revTPSS run on rock-salt cadmium(II) oxide finished: DOS within ~0.2 eV of EF = 0.255 states/eV per atom, Fermi velocity averaged over the Fermi surface = 2.273 10⁵ m/s